Simulation summary

Formula	Space group	Theory	Result
MgCuGe2O6	C2/c	r2SCAN	minimum germanium–oxygen bond distance d_min 1.73 Å; minimum copper–oxygen bond distance d_min 1.92 Å; minimum magnesium–oxygen bond distance d_min 2.04 Å
CsCr(NH3)6(ClO4)2Cl2	R-3	r2SCAN+U+rVV10	average Cs Bader charge 0.92 e; average Cr Bader charge 1.79 e; average O Bader charge -1.07 e; average N Bader charge -1.21 e; average H Bader charge 0.44 e; average Cl Bader charge 1.28 e